| crystal | system | functional | remark | result |
|---|---|---|---|---|
| gaseous furan | - | ωB97X-D3(BJ) | - | r(C–H) 1.079 Å; C-C bond length (min.) 1.353 Å; largest bonded C–C distance 1.437 Å; r(C–O) 1.359 Å |
| gaseous MeSH | name: methanethiol | ωB97X-D3(BJ) | - | r(C–H) 1.090 Å; interatomic distance d(C-S) 1.809 Å; r(S–H) 1.338 Å |
| gaseous nPrNH2⁺ | doublet, cation of: propylamine | ωB97X-D3(BJ) | - | r(C–H) 1.100 Å; C-C bond length (min.) 1.523 Å; largest bonded C–C distance 1.607 Å; r(C–N) 1.400 Å; r(N–H) 1.020 Å |
| gaseous CMe4 | name: neopentane | ωB97X-D3(BJ) | - | r(C–H) 1.103 Å; bond distance R(C-C) 1.536 Å |
| gaseous Me2S2 | name: dimethyl disulfide | ωB97X-D3(BJ) | - | r(C–H) 1.090 Å; r(C–S) 1.806 Å; sulfur–sulfur distance 2.026 Å |
| gaseous styrene⁺ | doublet, cation of: styrene | ωB97X-D3(BJ) | - | r(C–H) 1.093 Å; C-C bond length (min.) 1.374 Å; largest bonded C–C distance 1.439 Å |
| gaseous CH2OH⁻ | singlet, anion of: hydroxymethyl radical | ωB97X-D3(BJ) | the ion is at best metastable | r(C–H) 1.110 Å; interatomic distance d(C-O) 1.506 Å; r(O–H) 0.954 Å |
| N on C's site with added H near the interface of SiO2 on 4H-SiC(11-20) | 2.4 Å into the 4H-SiC from interface 1 | DFT-r2SCAN | one site in one model; the passivant doesn't stay bonded at the defect; this method missed its lab check | equilibrium C-H bond length, charge state 0 1.094 Å; harmonic C-H stretch wavenumber, charge state 0 3016 cm-1; fundamental C-H stretch frequency (anharmonic), charge state 0 2881 cm-1; harmonic C-D stretch wavenumber at charge state 0 2214 cm-1; ν_anh(C-D), charge 0 2141 cm-1 |
| gaseous HC3N⁺ | doublet, cation of: cyanoacetylene | ωB97X-D3(BJ) | - | r(C–H) 1.080 Å; C-C bond length (min.) 1.232 Å; largest bonded C–C distance 1.342 Å; r(C–N) 1.176 Å |
| gaseous pyridine⁺ | doublet, cation of: pyridine | ωB97X-D3(BJ) | - | r(C–H) 1.085 Å; bond distance R(C-C) 1.395 Å; r(C–N) 1.307 Å |
| gaseous C2HF⁻ | doublet, anion of: fluoroacetylene | ωB97X-D3(BJ) | the ion is at best metastable | r(C–H) 1.089 Å; carbon–carbon distance 1.296 Å; r(C–F) 1.408 Å |
| an O dangling bond (backed by one Si) with added CH3 near the interface of SiO2 on Si(001) | 4.0 Å into the amorphous SiO2 from interface 1 | DFT-r2SCAN | one site in one model; this method missed its lab check | equilibrium C-H bond length, charge state 0 1.081 Å; harmonic C-H stretch wavenumber, charge state 0 3193 cm-1; fundamental C-H stretch frequency (anharmonic), charge state 0 3084 cm-1; harmonic C-D stretch wavenumber at charge state 0 2344 cm-1; ν_anh(C-D), charge 0 2285 cm-1 |
| gaseous CHF2OCH3 | name: difluoromethyl methyl ether | ωB97X-D3(BJ) | - | r(C–H) 1.091 Å; r_min(C–O bond) 1.348 Å; longest C–O bond distance 1.434 Å; r(C–F) 1.365 Å |
| gaseous PhPO3H2⁻ | doublet, anion of: phenylphosphonic acid | ωB97X-D3(BJ) | the ion is at best metastable | r(C–H) 1.096 Å |
| gaseous EtPO3H2 | name: ethylphosphonic acid | ωB97X-D3(BJ) | - | r(C–H) 1.100 Å; carbon–carbon distance 1.530 Å; r(C–P) 1.789 Å; r_min(P–O bond) 1.469 Å; longest P–O bond distance 1.603 Å; r(O–H) 0.967 Å |
| gaseous CF2=CFCH=CH2⁻ | doublet, anion of: 1,1,2-trifluoro-1,3-butadiene | ωB97X-D3(BJ) | - | r(C–H) 1.084 Å; C-C bond length (min.) 1.375 Å; largest bonded C–C distance 1.415 Å; r_min(C–F bond) 1.381 Å; longest C–F bond distance 1.395 Å |
| gaseous C2F5CH=CH2 | name: 3,3,4,4,4-pentafluoro-1-butene | ωB97X-D3(BJ) | - | r(C–H) 1.084 Å; C-C bond length (min.) 1.322 Å; largest bonded C–C distance 1.550 Å; r_min(C–F bond) 1.340 Å; longest C–F bond distance 1.355 Å |
| gaseous OMCTS | name: octamethylcyclotetrasiloxane | ωB97X-D3(BJ) | - | r(C–H) 1.101 Å; r(Si–C) 1.858 Å; r(Si–O) 1.645 Å |
| C on Si's site with added H near the interface of HfO2/SiO2 on Si0.75Ge0.25(001) strained to Si | 3.1 Å into the Si0.75Ge0.25 from interface 1, the upper (001) face of Si0.75Ge0.25 against SiO2 | DFT-r2SCAN | one site in one model; this method missed its lab check | equilibrium C-H bond length, charge state 0 1.119 Å; harmonic C-H stretch wavenumber, charge state 0 2604 cm-1; fundamental C-H stretch frequency (anharmonic), charge state 0 2267 cm-1; harmonic C-D stretch wavenumber at charge state 0 1912 cm-1; ν_anh(C-D), charge 0 1741 cm-1 |